Simulation summary

Within DFT (r2SCAN), Zr4ZnAlC2 (P-6m2) is found to have a field gradient Vzz (Zn) of -11.5 ×10²¹ V/m², a field gradient's asymmetry (Zn) of 0.00, a quadrupole coupling size (Zn) of 33.8 MHz, a highest NQR line (Zn) of 10.1 MHz, a field gradient Vzz (Al) of -5.29 ×10²¹ V/m² and a field gradient's asymmetry (Al) of 0.00.

CaPdP (I41md) was studied in DFT (r2SCAN), where its field gradient Vzz (Ca) equals -0.28 ×10²¹ V/m², its field gradient's asymmetry (Ca) equals 0.42, its quadrupole coupling size (Ca) equals 0.278 MHz, its highest NQR line (Ca) equals 0.059 MHz, its field gradient Vzz (P) equals -1.53 ×10²¹ V/m² and its field gradient's asymmetry (P) equals 0.58.

BiO$_{8}$Sc$_{2}$Ta (Cmmm, no. 65) was studied in DFT (r2SCAN), where its field gradient Vzz (Bi) equals -34.9 ×10²¹ V/m², its field gradient's asymmetry (Bi) equals 0.61, its quadrupole coupling size (Bi) equals 357 MHz, its highest NQR line (Bi) equals 57.6 MHz, its field gradient Vzz (Sc) equals -2.39 ×10²¹ V/m² and its field gradient's asymmetry (Sc) equals 0.04.

Within DFT (r2SCAN), CrGeV$_{6}$ (Amm2, no. 38) is found to have a field gradient Vzz (Cr) of -3.16 ×10²¹ V/m², a field gradient's asymmetry (Cr) of 0.25, a quadrupole coupling size (Cr) of 11.5 MHz, a highest NQR line (Cr) of 5.79 MHz, a field gradient Vzz (Ge) of -2.37 ×10²¹ V/m² and a field gradient's asymmetry (Ge) of 0.46.

V5W4Ru (P4/mmm) was studied in DFT (r2SCAN), where its field gradient Vzz (Ru) equals -5.35 ×10²¹ V/m², its field gradient's asymmetry (Ru) equals 0.00, its quadrupole coupling size (Ru) equals 59.5 MHz and its highest NQR line (Ru) equals 17.8 MHz.

Au$_{4}$BiInSb$_{2}$ (I4/mmm, no. 139) was studied in DFT (r2SCAN), where its field gradient Vzz (In) equals -4.14 ×10²¹ V/m², its field gradient's asymmetry (In) equals 0.00, its quadrupole coupling size (In) equals 77.4 MHz, its highest NQR line (In) equals 12.9 MHz, its field gradient Vzz (Bi) equals 17.9 ×10²¹ V/m² and its field gradient's asymmetry (Bi) equals 0.00.

Within r²SCAN+rVV10, AlClSe (C2/m, no. 12) is found to have a field gradient Vzz (Al) of -1.81 ×10²¹ V/m², a field gradient's asymmetry (Al) of 0.36, a quadrupole coupling size (Al) of 6.41 MHz, a highest NQR line (Al) of 1.88 MHz, a field gradient Vzz (Se) of 5.67 ×10²¹ V/m² and a field gradient's asymmetry (Se) of 0.76.

Within r²SCAN+rVV10, KLiAgCl3 (P21/m) is found to have a field gradient Vzz (K) of 0.29 ×10²¹ V/m², a field gradient's asymmetry (K) of 0.64, a quadrupole coupling size (K) of 0.428 MHz, a highest NQR line (K) of 0.228 MHz, a field gradient Vzz (Li) of 0.037 ×10²¹ V/m² and a field gradient's asymmetry (Li) of 0.27.

Within DFT (r2SCAN), HfN$_{4}$Np$_{2}$U (P2/m, no. 10) is found to have a field gradient Vzz (Hf) of -9.02 ×10²¹ V/m², a field gradient's asymmetry (Hf) of 0.23, a quadrupole coupling size (Hf) of 735 MHz and a highest NQR line (Hf) of 157 MHz.

SiTi$_{3}$ (I$\bar{4}$, no. 82) was studied in DFT (r2SCAN), where its field gradient Vzz (Si) equals 1.47 ×10²¹ V/m² and its field gradient's asymmetry (Si) equals 0.31.

Within DFT (r2SCAN), As$_{2}$BaO$_{8}$Pt (P$\bar{3}$, no. 147) is found to have a field gradient Vzz (Ba) of 9.36 ×10²¹ V/m², a field gradient's asymmetry (Ba) of 0.00, a quadrupole coupling size (Ba) of 53.4 MHz, a highest NQR line (Ba) of 26.7 MHz, a field gradient Vzz (As) of -6.10 ×10²¹ V/m² and a field gradient's asymmetry (As) of 0.00.

Pd3Ag2Se2 (C2/m) was studied in DFT (r2SCAN), where its field gradient Vzz (Ag) equals -1.75 ×10²¹ V/m², its field gradient's asymmetry (Ag) equals 0.74, its field gradient Vzz (Se) equals 9.50 ×10²¹ V/m² and its field gradient's asymmetry (Se) equals 0.13.

Within DFT (r2SCAN), Hf$_{8}$N$_{2}$O (C2/m, no. 12) is found to have a field gradient Vzz (O) of -1.23 ×10²¹ V/m², a field gradient's asymmetry (O) of 0.43, a quadrupole coupling size (O) of 0.762 MHz, a highest NQR line (O) of 0.221 MHz, a field gradient Vzz (N) of 2.71 ×10²¹ V/m² and a field gradient's asymmetry (N) of 0.39.

Nb$_{3}$Pt$_{2}$Ti$_{3}$ (R32, no. 155) was studied in DFT (r2SCAN), where its field gradient Vzz (Ti) equals 1.78 ×10²¹ V/m², its field gradient's asymmetry (Ti) equals 0.10, its quadrupole coupling size (Ti) equals 10.6 MHz, its highest NQR line (Ti) equals 2.28 MHz, its field gradient Vzz (Nb) equals 12.2 ×10²¹ V/m² and its field gradient's asymmetry (Nb) equals 0.03.

Within r²SCAN+rVV10, CH4N5Cl (Cc) is found to have a field gradient Vzz (C) of 2.31 ×10²¹ V/m², a field gradient's asymmetry (C) of 0.82, a field gradient Vzz (Cl) of -3.01 ×10²¹ V/m², a field gradient's asymmetry (Cl) of 0.71, a quadrupole coupling size (Cl) of 5.95 MHz and a highest NQR line (Cl) of 3.21 MHz.

Within DFT (r2SCAN), Te$_{2}$Ti$_{6}$Zn (P$\bar{6}$2m, no. 189) is found to have a field gradient Vzz (Zn) of -4.44 ×10²¹ V/m², a field gradient's asymmetry (Zn) of 0.00, a quadrupole coupling size (Zn) of 13.1 MHz, a highest NQR line (Zn) of 3.93 MHz, a field gradient Vzz (Te) of -0.29 ×10²¹ V/m² and a field gradient's asymmetry (Te) of 0.00.

ZrPd2Pt (Cmcm) was studied in DFT (r2SCAN), where its field gradient Vzz (Zr) equals -3.99 ×10²¹ V/m², its field gradient's asymmetry (Zr) equals 0.19, its quadrupole coupling size (Zr) equals 17.0 MHz, its highest NQR line (Zr) equals 5.06 MHz, its field gradient Vzz (Pd) equals 7.69 ×10²¹ V/m² and its field gradient's asymmetry (Pd) equals 0.19.

CaLa$_{2}$NbO$_{6}$ (R$\bar{3}$, no. 148) was studied in DFT (r2SCAN), where its field gradient Vzz (Ca) equals 3.28 ×10²¹ V/m², its field gradient's asymmetry (Ca) equals 0.00, its quadrupole coupling size (Ca) equals 3.24 MHz, its highest NQR line (Ca) equals 0.693 MHz, its field gradient Vzz (La) equals 18.1 ×10²¹ V/m² and its field gradient's asymmetry (La) equals 0.00.

Within r²SCAN+rVV10, BaBr$_{2}$H$_{6}$N$_{2}$ (R$\bar{3}$m, no. 166) is found to have a field gradient Vzz (Br) of -4.07 ×10²¹ V/m², a field gradient's asymmetry (Br) of 0.00, a quadrupole coupling size (Br) of 30.4 MHz and a highest NQR line (Br) of 15.2 MHz.

Within DFT (r2SCAN), Au$_{3}$Ca$_{2}$Ga (Fmmm, no. 69) is found to have a field gradient Vzz (Ga) of 15.2 ×10²¹ V/m², a field gradient's asymmetry (Ga) of 0.03, a quadrupole coupling size (Ga) of 62.7 MHz and a highest NQR line (Ga) of 31.4 MHz.

BiO(IO3) (Pca21) was studied in r²SCAN+rVV10, where its field gradient Vzz (Bi) equals 19.7 ×10²¹ V/m², its field gradient's asymmetry (Bi) equals 0.97, its quadrupole coupling size (Bi) equals 201 MHz, its highest NQR line (Bi) equals 30.8 MHz, its field gradient Vzz (I) equals -56.9 ×10²¹ V/m² and its field gradient's asymmetry (I) equals 0.05.

Within DFT (r2SCAN), Ir$_{3}$Nb$_{2}$Zr$_{3}$ (P6$_{3}$/mcm, no. 193) is found to have a field gradient Vzz (Zr) of -3.28 ×10²¹ V/m², a field gradient's asymmetry (Zr) of 0.69, a quadrupole coupling size (Zr) of 14.0 MHz, a highest NQR line (Zr) of 3.89 MHz, a field gradient Vzz (Nb) of 6.43 ×10²¹ V/m² and a field gradient's asymmetry (Nb) of 0.00.

Within DFT (r2SCAN), FeNb$_{3}$S$_{6}$ (P6$_{3}$22, no. 182) is found to have a field gradient Vzz (Fe) of 11.1 ×10²¹ V/m², a field gradient's asymmetry (Fe) of 0.34, a field gradient Vzz (S) of 3.30 ×10²¹ V/m², a field gradient's asymmetry (S) of 0.44, a quadrupole coupling size (S) of 5.54 MHz and a highest NQR line (S) of 2.86 MHz.

C$_{15}$H$_{18}$O$_{4}$S (P$\bar{1}$, no. 2) was studied in r²SCAN+rVV10, where its field gradient Vzz (S) equals -1.26 ×10²¹ V/m², its field gradient's asymmetry (S) equals 0.56, its quadrupole coupling size (S) equals 2.12 MHz and its highest NQR line (S) equals 1.11 MHz.

As$_{2}$BiS$_{3}$Y$_{6}$ (C2/m, no. 12) was studied in DFT (r2SCAN), where its field gradient Vzz (Bi) equals -3.97 ×10²¹ V/m², its field gradient's asymmetry (Bi) equals 0.45, its quadrupole coupling size (Bi) equals 40.5 MHz, its highest NQR line (Bi) equals 6.64 MHz, its field gradient Vzz (As) equals 2.02 ×10²¹ V/m² and its field gradient's asymmetry (As) equals 0.05.

lüneburgite (Mg$_{3}$[BPO$_{4}$(OH)$_{3}$]$_{2}$·6H$_{2}$O) was studied in r²SCAN+rVV10, where its field gradient Vzz (B) equals 0.47 ×10²¹ V/m², its field gradient's asymmetry (B) equals 0.33, its quadrupole coupling size (B) equals 0.459 MHz, its highest NQR line (B) equals 0.234 MHz, its field gradient Vzz (P) equals 3.10 ×10²¹ V/m² and its field gradient's asymmetry (P) equals 0.25.

Within DFT (r2SCAN), ordered Cs$_{0.2}$Rb$_{0.8}$F (C2/m, no. 12) is found to have a field gradient Vzz (Cs) of 3.30 ×10²¹ V/m², a field gradient's asymmetry (Cs) of 0.57, a quadrupole coupling size (Cs) of 0.274 MHz and a highest NQR line (Cs) of 0.057 MHz.

Within DFT (r2SCAN), Fe$_{2}$InNb (P4/mmm, no. 123) is found to have a field gradient Vzz (Nb) of -1.10 ×10²¹ V/m², a field gradient's asymmetry (Nb) of 0.00, a quadrupole coupling size (Nb) of 8.53 MHz, a highest NQR line (Nb) of 1.42 MHz, a field gradient Vzz (Fe) of 0.56 ×10²¹ V/m² and a field gradient's asymmetry (Fe) of 0.17.

Within DFT (r2SCAN), Ba$_{3}$BiO$_{6}$Sr (R$\bar{3}$, no. 148) is found to have a field gradient Vzz (Ba) of -7.95 ×10²¹ V/m², a field gradient's asymmetry (Ba) of 0.83, a quadrupole coupling size (Ba) of 45.4 MHz, a highest NQR line (Ba) of 25.1 MHz, a field gradient Vzz (Sr) of -10.5 ×10²¹ V/m² and a field gradient's asymmetry (Sr) of 0.00.

BrMnS$_{2}$Sb (C2/m, no. 12) was studied in r²SCAN+rVV10, where its field gradient Vzz (Sb) equals -20.6 ×10²¹ V/m², its field gradient's asymmetry (Sb) equals 0.12, its quadrupole coupling size (Sb) equals 270 MHz, its highest NQR line (Sb) equals 80.8 MHz, its field gradient Vzz (Br) equals -11.0 ×10²¹ V/m² and its field gradient's asymmetry (Br) equals 0.07.

ScSiV (P4/nmm, no. 129) was studied in DFT (r2SCAN), where its field gradient Vzz (Sc) equals -1.79 ×10²¹ V/m², its field gradient's asymmetry (Sc) equals 0.00, its quadrupole coupling size (Sc) equals 9.50 MHz, its highest NQR line (Sc) equals 2.04 MHz, its field gradient Vzz (V) equals 0.74 ×10²¹ V/m² and its field gradient's asymmetry (V) equals 0.00.

Ga$_{12}$La$_{2}$Ni (P4/nbm, no. 125) was studied in DFT (r2SCAN), where its field gradient Vzz (La) equals -1.42 ×10²¹ V/m², its field gradient's asymmetry (La) equals 0.38, its quadrupole coupling size (La) equals 7.08 MHz, its highest NQR line (La) equals 1.49 MHz, its field gradient Vzz (Ni) equals -1.88 ×10²¹ V/m² and its field gradient's asymmetry (Ni) equals 0.00.